Within HSE, C on O's site next to Ti on Hf's site in HfZrO4 in Pc (polar orthorhombic phase, Hf and Zr in alternate (001) planes, charge +1, spin 1/2, on the O site with 2 Hf and 1 Zr at a mean 2.11 Å, about C1 symmetry, nucleus: Zr with 6 O at 2.03 to 2.28 Å and 1 C at 2.59 Å, 2.59 Å from the atom with the most spin) (remark: hardly checked against measurements for such a metal; this charge is never the stable one; the isotropic part is numerically unsure by about 3 MHz; the isotropic part lacks core polarization) is found to have a ⁹¹Zr hyperfine interaction tensor eigenvalue closest to zero of -61.3 MHz, an A(⁹¹Zr) principal value (middle in magnitude) of -62.2 MHz and a ⁹¹Zr hyperfine interaction tensor eigenvalue of greatest magnitude of -90.6 MHz.

Within HSE, a germanium atom occupying a zirconium lattice site next to a magnesium atom occupying a zirconium lattice site in m-ZrO₂ (charge -1, spin 1/2, about C1 symmetry, nucleus: Zr with 7 O at 2.09 to 2.21 Å, 3.12 Å from the atom with the most spin) (remark: this charge is never the stable one; the isotropic part is numerically unsure by about 3 MHz; the isotropic part lacks core polarization) is found to have a ⁹¹Zr hyperfine interaction tensor eigenvalue closest to zero of 4.54 MHz, an A(⁹¹Zr) principal value (middle in magnitude) of 4.85 MHz and a ⁹¹Zr hyperfine interaction tensor eigenvalue of greatest magnitude of 5.37 MHz.